First-principles data

With LAK on r²SCAN geometries, we obtain for an O atom (bonded to 3 In and 1 Zn at 1.87 to 2.23 Å) in a-InGaZnO₄ model prepared by cooling at 270 K/ps (defect-free quenched configuration #2) (remark: such values missed their lab check; a learned potential made the glass) a C_Q (e²qQ/h) of ¹⁷O of 1.98 MHz.